r2SCAN with HSE06 band edges gives monoclinic Ti$_{4}$Lu$_{2}$O$_{11}$ (C2/c) (remark: only lower bounds) a p-type pinning energy E$_{pin}$(p) − E$_{VBM}$ of 1.89 eV and an E$_{C}$ − E$_{F}$ at the n-type dopability limit of 0.00 eV.